First-principles data

| Compound | Method | Remark | Result |
|---|---|---|---|
| one magnesium atom on free-standing graphene with a six-atom hole (one ring) whose 6 rim atoms each carry one hydrogen atom | HSE06+rVV10 on r2SCAN+rVV10 geometries | not checked against measurements | penetration barrier through the sheet from the landing site 2.40 eV |
| single Sr atom on freestanding 1T-SnS<sub>2</sub> monolayer with one S vacancy in the top S layer | r2SCAN+rVV10 | not checked against measurements; a trap on the path costs more to leave; the highest hop lies on one face, not in the crossing | E<sub>a</sub> for penetration of the sheet from above, from the landing site 1.13 eV; ΔE‡ for upward passage through the sheet, relative to the landing site on the lower face 1.47 eV |
| pristine monolayer hexagonal BN (h-BN), free-standing, with a single yttrium atom on it | rev-vdW-DF2 on r2SCAN+rVV10 geometries | not checked against measurements | penetration barrier through the sheet from the landing site 5.86 eV |
| one Sb adatom on free-standing graphene with a V2(H)4 divacancy, i.e. one H bonded to each of the 4 rim atoms | rev-vdW-DF2 on r2SCAN+rVV10 geometries | not checked against measurements | penetration barrier through the sheet from the landing site 2.71 eV |
| one Pb atom on free-standing monolayer 1T-ZrS2 with two S vacancies, one in each face and as close as they can be | RPBE on r2SCAN+rVV10 geometries | not checked against measurements; may not be converged; the empty opening is metastable; assumes that the spin changes freely | penetration barrier through the sheet from the landing site 1.55 eV |
| lone Mo atom on a substrate-free pristine 1H-WSe<sub>2</sub> single layer | r2SCAN+rVV10 | not checked against measurements; a trap on the path costs more to leave; assumes that the spin changes freely | penetration barrier through the sheet from the landing site 1.22 eV |
| Au adatom on free-standing graphene with a 21.8° tilt grain boundary of pentagon-heptagon pairs | HSE06+rVV10 on r2SCAN+rVV10 geometries | not checked against measurements | penetration barrier through the sheet from the landing site 7.39 eV |
| single Sc atom on freestanding 1H-MoSe<sub>2</sub> monolayer with one Se vacancy in the top Se layer | rev-vdW-DF2 on r2SCAN+rVV10 geometries | not checked against measurements | E<sub>a</sub> for penetration of the sheet from above, from the landing site 3.76 eV; ΔE‡ for upward passage through the sheet, relative to the landing site on the lower face 1.05 eV |
| one Ti atom on free-standing monolayer h-BN with a four-atom hole (one B and its three neighbours) | rev-vdW-DF2 on r2SCAN+rVV10 geometries | not checked against measurements; the top is a crossing of two electronic states; leaving the opening costs more; this method shows no barrier at that structure | penetration barrier through the sheet from the landing site -0.07 eV |
| single yttrium atom on free-standing monolayer 1H-MoS<sub>2</sub> with O in place of both S atoms of one column | rev-vdW-DF2 on r2SCAN+rVV10 geometries | not checked against measurements | penetration barrier through the sheet from the landing site 4.17 eV |
| single In atom on freestanding 1T-ZrS<sub>2</sub> monolayer with one S vacancy in the top S layer | rev-vdW-DF2 on r2SCAN+rVV10 geometries | not checked against measurements; the saddle is unconfirmed | E<sub>a</sub> for penetration of the sheet from above, from the landing site 3.29 eV; ΔE‡ for upward passage through the sheet, relative to the landing site on the lower face 3.34 eV |
| one Hf atom on defect-free freestanding single-layer 1T-TiS<sub>2</sub> | HSE06+rVV10 on r2SCAN+rVV10 geometries | not checked against measurements; a trap on the path costs more to leave | penetration barrier through the sheet from the landing site 0.95 eV |
| single Au atom on freestanding 1H-MoS<sub>2</sub> monolayer with one S vacancy in the top S layer | HSE06+rVV10 on r2SCAN+rVV10 geometries | not checked against measurements | E<sub>a</sub> for penetration of the sheet from above, from the landing site 5.73 eV; ΔE‡ for upward passage through the sheet, relative to the landing site on the lower face 3.59 eV |
| isolated Ti atom on free-standing monolayer 1H-MoS<sub>2</sub> with one Re-for-Mo substitution | HSE06+rVV10 on r2SCAN+rVV10 geometries | not checked against measurements | penetration barrier through the sheet from the landing site 1.25 eV |
| isolated W atom on free-standing monolayer 1H-MoS<sub>2</sub> with one Nb-for-Mo substitution | RPBE on r2SCAN+rVV10 geometries | not checked against measurements; the path crosses beside the opening; a trap on the path costs more to leave; assumes that the spin changes freely | penetration barrier through the sheet from the landing site 1.61 eV |
| single Mn atom on freestanding 1H-TaS<sub>2</sub> monolayer with one S vacancy in the top S layer | r2SCAN+rVV10 on rev-vdW-DF2 geometries | not checked against measurements; assumes that the spin changes freely; noisy, as this method makes the sheet falsely magnetic | E<sub>a</sub> for penetration of the sheet from above, from the landing site 2.96 eV; ΔE‡ for upward passage through the sheet, relative to the landing site on the lower face 2.98 eV |
| one Pd atom on free-standing pristine monolayer h-BN | rev-vdW-DF2 on r2SCAN+rVV10 geometries | not checked against measurements | penetration barrier through the sheet from the landing site 6.71 eV |
| one Hf atom on free-standing pristine monolayer 1H-MoTe2 | r2SCAN+rVV10 | not checked against measurements; the top is a crossing of two electronic states; a trap on the path costs more to leave; assumes that the spin changes freely | penetration barrier through the sheet from the landing site 0.39 eV |
| one Sb adatom on free-standing monolayer 1H-MoS<sub>2</sub> with a 21.8° pentagon/heptagon tilt grain boundary (Mo-Mo bonded) | HSE06+rVV10 on r2SCAN+rVV10 geometries | not checked against measurements; the saddle is unconfirmed | penetration barrier through the sheet from the landing site 2.04 eV |
| single Cu atom on suspended pristine single-layer 1H-WSe<sub>2</sub>, 4% biaxial tension applied | r2SCAN+rVV10 | not checked against measurements | penetration barrier through the sheet from the landing site 0.98 eV |
| one Hf atom on free-standing monolayer h-BN with a six-atom hole (one ring) | r2SCAN+rVV10 | not checked against measurements; the atom falls into the opening, which then holds it; leaving the opening costs more | penetration barrier through the sheet from the landing site 0.00 eV |
| one Ir atom on defect-free freestanding single-layer 1T-SnS<sub>2</sub> | HSE06+rVV10 on r2SCAN+rVV10 geometries | not checked against measurements | penetration barrier through the sheet from the landing site 1.69 eV |
| isolated copper atom on a free-standing hexagonal BN monolayer with a single boron vacancy | HSE06+rVV10 on r2SCAN+rVV10 geometries | not checked against measurements; assumes that the spin changes freely; leaving the opening costs more | penetration barrier through the sheet from the landing site 0.72 eV |
| one W atom on free-standing graphene with a single C vacancy, at 6% biaxial tension | RPBE on r2SCAN+rVV10 geometries | not checked against measurements; leaving the opening costs more | penetration barrier through the sheet from the landing site 1.86 eV |